Simulation summary

## Br/Si(100) at a coverage of 3.4 nm⁻² (substrate initially bare with p(2×2) buckled dimers), recoil ejection of SiBr from the surface, kick along the outward normal to the group SiBr as a whole, which has 3 Si-Si bonds to the surface and whose Si lies 2.08 Å below the highest atom, 1.18 nm² cell at 0 K, one trajectory after a recoil of 17.28 eV
r2SCAN molecular dynamics results
max. displacement in the slab as the SiBr group gets clear: 0.56 Å

## N_O point defect close to the interface of amorphous HfO2 on amorphous InGa3Zn2O8, 2.3 Å into the amorphous InGa3Zn2O8 from interface 1, at a site bonded to 2 Ga + 1 In
TASK results
remark: one site in one model; the glass itself may hold the carrier; includes a wider rearrangement of the stack; not converged with the cell's size; its depth differs with its charge; the same calculation in HSE06 missed its lab check
defect level (+5/+4) above E_V of a-InGa3Zn2O8: 0.19 eV

## amorphous Al2O3 with 7.2 F per nm², ligand transfer F* + HCOOH → HCOO* + HF, which hands HCOO to a top Al atom (originally bonded to 2 O and 2 F), 1.11 nm² cell
rev-vdW-DF2//r2SCAN+rVV10 results
remark: not checked against measurements; one patch of a glass that a learned potential made; the surface is metastable, as it has a lower form
initial-state adsorption energy E_ads (negative values indicate binding): -0.96 eV
energy of the separated products relative to the separated reactants, in the most stable surface configuration found: -0.27 eV

## La2Si2O7 in non-crystalline form, one H2O molecule, at one cell's lowest site, centred 1.77 Å from the nearest atom of the undisturbed glass, closest contact H to O 1.46 Å, at rest
r2SCAN+rVV10 results
remark: a learned potential made the glass; bonds of the glass change; for the intact gas, which may also react with the glass; the energy may include a settling of the glass; a lower site may be missing
rigid-host harmonic frequency ω of guest mode 7 (in descending order of frequency): 380 cm⁻¹
rigid-host harmonic frequency ω of guest mode 8 (in descending order of frequency): 290 cm⁻¹
rigid-host harmonic frequency ω of guest mode 9 (in descending order of frequency): 160 cm⁻¹

## SiO2(101) (α-cristobalite, 4.9 single silanols/nm²), band of the symmetric C-H stretch of CH3 bonded to Si (3 modes per cell) at the reacting site after the step O-H* + SiMe3(NMe2) → O-SiMe3* + HNMe2, 1.6 nm² cell
r2SCAN+rVV10 results
remark: such values missed their lab check in r2SCAN+rVV10; the product may have lower forms
mean harmonic wavenumber weighted by IR intensity: 3002 cm⁻¹
anharmonic wavenumber estimated from a Morse potential: 2875 cm⁻¹
ν̃_harm with H replaced by ²H: 2156 cm⁻¹

## the gas-phase protolysis Pt(CH3O)(CH3)(cod) + CH3OH → Pt(CH3O)2(cod) + CH4, cod: 1,5-cyclooctadiene
ωB97M-V//ωB97X-D3(BJ) results
remark: this method missed its lab check on activation energies
enthalpic barrier at 298 K from infinitely separated reactants along the singlet reaction path: 159.9 kJ mol⁻¹

## MgZnO2 (Pmc21) with 6.25% of the Mg sites occupied by Ce (1.3×10²¹ cm⁻³), ordered alloy, periodic array of neutral dopants, at the undoped r2SCAN lattice, no spin-orbit coupling
TASK on r2SCAN geometries results
remark: the same calculation in HSE06 missed its lab check; the mass is rough, as the band is strongly mixed
optical effective mass of the conduction electrons: 0.601 m_e
Drude plasma frequency: 1.74 eV

## the reaction HI* → H* + I* on Ir(111) precovered with 13.6 F per nm², 1.03 nm² cell
RPBE//rev-vdW-DF2 results
remark: not checked against measurements; an adsorbed state may be short-lived
ΔE_r (each adsorbed species calculated separately): -0.38 eV

## barium-doped Hf0.5Zr0.5O2 in the polar Pca2_1 phase, Ba on 3.12% of cation sites with compensating V_O on 1.56% of O sites, (001) film at +1% biaxial strain, one quasi-random Zr16Hf15BaO63 cell, lowest unconstrained path found for polarization reversal in 32 formula units
r2SCAN+rVV10 results
remark: not checked against measurements; the path passes a structure below both polar states
polarization reversal barrier: 29.8 meV per formula unit

## a-InGaO (In:Ga = 3:1), O atom (bonded to 2 In and 1 Ga; 3.26 Å from the defect) at an O vacancy holding one H (charge +1; as H on metal; the missing O was bonded to 2 In and 2 Ga; nearest metals Ga at 1.9 Å, In at 2.3 Å, Ga at 2.4 Å, In at 2.5 Å and Ga at 3.4 Å)
r²SCAN results
remark: such values missed their lab check; a learned potential made the glass; the structure isn't a minimum in HSE06; includes a lasting rearrangement of the glass
¹⁷O quadrupole coupling constant (C_Q): 6.41 MHz
asymmetry η_Q of the quadrupole coupling tensor: 0.51

## clean Si(001)-2×1 terminated by a monolayer of Sb, neutral Te atom on Si's site, 2.36 nm² cell
RPBE//r2SCAN+rVV10 results
remark: r2SCAN+rVV10 missed its lab check; includes a rearrangement of the surface
segregation energy from the ninth to the third atomic layer (under a dimer row), negative if favourable: -0.28 eV
E_seg, 9th → 4th layer, between dimer rows (negative if favorable): -0.12 eV

## ordered In0.5Al0.5P (P-4m2), W_i, in the growth that favours it most, with chemical potentials relative to the elements of -0.09 eV for W
r2SCAN with HSE06 band edges results
remark: a lower state may be missing; the defect may not keep this charge in a larger cell; not checked against measurements
formation energy at the VBM for charge state -1: 7.64 eV